DFT results

Crystal	Space group	Method	Remark	Result
Sr$_2$SiGeO$_6$	P2$_1$	G0W0+BSE	-	binding energy E$_b$ of the lowest-energy direct exciton 0.828 eV; lowest bright exciton energy 6.392 eV; n(589 nm) with excitonic effects 1.719
ordered Ga$_{0.6}$Al$_{0.4}$N	I-4m2	DFT (PBEsol)	without LO-TO splitting	highest-frequency Γ mode without LO–TO splitting 776 1/cm
Cd$_2$PbS$_2$Se	P1	DFT (r2SCAN)	-	wavenumber of the lowest-lying optical phonon at the Brillouin zone centre (negative if imaginary) 32.24 1/cm
Sr$_2$ZnAsBi	P2$_1$/m	DFT (PBEsol)	without LO-TO splitting	highest-frequency Γ mode without LO–TO splitting 263 1/cm